Within r²SCAN, orthorhombic Zr5C4O (Immm) is found to have a ρλ along the worst axis of 35.5 ×10⁻¹⁶ Ω m².

Within r²SCAN, Ca5La (Amm2) is found to have a ρλ along the worst axis of 86.5 ×10⁻¹⁶ Ω m² and a spin polarization of the current of 6 %.

Within r²SCAN, SrPd4In2Ga (R-3m) is found to have a ρλ along the worst axis of 22.8 ×10⁻¹⁶ Ω m².

NiIrIn2 (P4/mmm) was studied in r²SCAN, where its ρλ along the worst axis equals 16.1 ×10⁻¹⁶ Ω m².

Within r²SCAN, orthorhombic Ca2Mg5Au3 (Cmc2_1) is found to have a ρλ along the worst axis of 25.3 ×10⁻¹⁶ Ω m².

monoclinic Y6BiSb3Te2 (C2/m) was studied in r²SCAN+rVV10, where its ρλ along the worst axis equals 28.0 ×10⁻¹⁶ Ω m².

Within r²SCAN, TaRuAs (Pnma) is found to have a ρλ along the worst axis of 64.6 ×10⁻¹⁶ Ω m².

Sc3Ir2Au (P4/mmm) was studied in r²SCAN, where its ρλ along the worst axis equals 19.5 ×10⁻¹⁶ Ω m².

Within r²SCAN, monoclinic CaYNi (C2/m) is found to have a ρλ along the worst axis of 25.5 ×10⁻¹⁶ Ω m² and a spin polarization of the current of -2 %.

CrPd6Sn (P4/mmm) was studied in r²SCAN, where its ρλ along the worst axis equals 16.2 ×10⁻¹⁶ Ω m².

monoclinic Cu3Te2 (P2_1/m) was studied in r²SCAN, where its ρλ along the worst axis equals 45.1 ×10⁻¹⁶ Ω m².

Within r²SCAN, tetragonal Sr2IrCu3Sn4 (P-4m2) is found to have a ρλ along the worst axis of 69.1 ×10⁻¹⁶ Ω m².

Within r²SCAN, orthorhombic Nd2Cu2Cd (Cmmm) is found to have a ρλ along the worst axis of 18.0 ×10⁻¹⁶ Ω m².

monoclinic HgSn3SbAs (P2_1/m) was studied in r²SCAN+rVV10, where its ρλ along the worst axis equals 19.5 ×10⁻¹⁶ Ω m².

tetragonal IrPd4Zn5 (P4/mmm) was studied in r²SCAN, where its ρλ along the worst axis equals 22.5 ×10⁻¹⁶ Ω m².

Within r²SCAN, monoclinic Y6As5Se (C2/m) is found to have a ρλ along the worst axis of 36.5 ×10⁻¹⁶ Ω m².

orthorhombic CoPt3Cu2 (Cmmm) was studied in r²SCAN, where its ρλ along the worst axis equals 20.4 ×10⁻¹⁶ Ω m².

monoclinic Sr2ZnSn2 (C2/m) was studied in r²SCAN, where its ρλ along the worst axis equals 232 ×10⁻¹⁶ Ω m².

Within r²SCAN, ZrPd14Au (P4/mmm) is found to have a ρλ along the worst axis of 13.0 ×10⁻¹⁶ Ω m².

tetragonal Fe4Ir (I4/m) was studied in r²SCAN, where its ρλ along the worst axis equals 13.4 ×10⁻¹⁶ Ω m² and its spin polarization of the current equals 40 %.

Rb3Y2ThS6 (C2/m) was studied in r²SCAN+rVV10, where its ρλ along the worst axis equals 54.0 ×10⁻¹⁶ Ω m².

Within r²SCAN, La2Pt3AuSb4 (P-4m2) is found to have a ρλ along the worst axis of 49.3 ×10⁻¹⁶ Ω m².

BaAlSn2 (Cmcm) was studied in r²SCAN, where its ρλ along the worst axis equals 167 ×10⁻¹⁶ Ω m².

hexagonal HfIr6Si4 (P-6m2) was studied in r²SCAN, where its ρλ along the worst axis equals 25.2 ×10⁻¹⁶ Ω m².

Within r²SCAN, orthorhombic Mg11In9Ga4 (Cmmm) is found to have a ρλ along the worst axis of 16.7 ×10⁻¹⁶ Ω m².

Within r²SCAN, tetragonal La2HfRh4As3 (P-4m2) is found to have a ρλ along the worst axis of 45.1 ×10⁻¹⁶ Ω m².

Within r²SCAN, orthorhombic BaPdPt (Imma) is found to have a ρλ along the worst axis of 67.2 ×10⁻¹⁶ Ω m².

tetragonal Ba5AgZn2 (I4/mcm) was studied in r²SCAN, where its ρλ along the worst axis equals 47.5 ×10⁻¹⁶ Ω m² and its spin polarization of the current equals -7 %.

Within r²SCAN, orthorhombic ScPdAu (Cmcm) is found to have a ρλ along the worst axis of 13.9 ×10⁻¹⁶ Ω m².

tetragonal DyZn12 (I4/mmm) was studied in r²SCAN, where its ρλ along the worst axis equals 20.1 ×10⁻¹⁶ Ω m².

Within r²SCAN, SnP4 (P21/c) is found to have a ρλ along the worst axis of 122 ×10⁻¹⁶ Ω m².

Within r²SCAN, rhombohedral Y4Ag2InAl (R-3m) is found to have a ρλ along the worst axis of 22.6 ×10⁻¹⁶ Ω m².